Calculated properties

Task: estimate the PBEsol result for cubic ZrMnIr2 (#225).
Answer: largest atom-resolved magnetic moment 3.79 Bohr magnetons, μ_0M_s 0.91 T, magnitude of the spin polarisation of the Fermi-level density of states 24 % and energy of the lowest non-ferromagnetic order relative to the ferromagnetic state 23 meV per magnetic atom

Q: What does r2SCAN give for monoclinic BaCoMnOS2 (#11)?
A: The largest atom-resolved magnetic moment is 3.61 Bohr magnetons, the μ_0M_s is 0.00 T and the energy of the lowest non-ferromagnetic order relative to the ferromagnetic state is -196.7 meV per magnetic atom.